Computed values

compound  system  method  remark  electron affinity (EA) [eV]
MgCaCl4  sheet  HSE06  -  1.93
ZrS2  atomically thin sheet, isotropic in-plane strain of +1%  PBE0@PBE  -  4.44
BiSbS3  sheet  WC  doubtful  5.26
Hf2TiS6  atomically thin sheet  HSE06  -  5.26
TiSn2S6  atomically thin sheet, isotropic in-plane strain of +0.75%  PBEsol  -  5.87
HfZrSe4  sheet, +3% biaxial strain in its plane  HSE06@PBE  -  4.60
ordered MoS0.5Se1.5  atomically thin sheet, ΔL/L0 = +2% along the in-plane direction orthogonal to a shortest lattice vector, other dimensions clamped  PBEsol  doubtful  3.88
BiSbTe3  atomically thin sheet, in-plane uniaxial ε = +0.75%, ⊥ shortest lattice translation  HSE06@PBE  -  4.11
In5GaSe6  atomically thin sheet, isotropic in-plane strain of +1.2%  HSE06@PBE  -  4.44
ordered Hf0.75Ti0.25S2  atomically thin sheet, isotropic in-plane strain of +2%  PBEsol  -  5.59
BiSb5Se3Te6  atomically thin sheet  PBEsol  -  4.42
HSnPS3  atomically thin sheet  LDA  -  3.92
MoTe2  atomically thin sheet  r2SCAN  -  3.93
BiAsSe2Te  sheet, on the lattice of BiSbSe2Te  PBE  doubtful  5.14
GeSe  atomically thin sheet  PBEsol  -  3.43
Ta2NiSe5  atomically thin sheet, isotropic in-plane strain of +4.5%  PBE  -  4.92
GeS2  sheet, +0.8% biaxial strain in its plane  HSE06  -  4.03
CoIrCl6  atomically thin sheet, isotropic in-plane strain of +1.5%  TPSS  -  5.41
SrBiSe2F  sheet  HSE06@PBE  -  4.34
HfS2  sheet  PBE  -  5.09
In3Al2GaSe6  atomically thin sheet, isotropic in-plane strain of +1.5%  PBEsol  doubtful  4.52
PtSe2  atomically thin sheet  PBEsol  -  4.37
GeO  atomically thin sheet  HSE06  -  2.98
WSeTe  atomically thin sheet, isotropic in-plane strain of +3%  PBEsol  doubtful  3.64